Simulation summary

monoclinic Sr$_3$Ca$_5$Mn$_4$Fe$_4$O$_{24}$ (space group #8) was studied in r2SCAN+U, where its shortest Fe–O distance equals 1.86 Å, its shortest Mn–O distance equals 1.88 Å, its shortest Ca–O distance equals 2.36 Å and its shortest Sr–O distance equals 2.47 Å.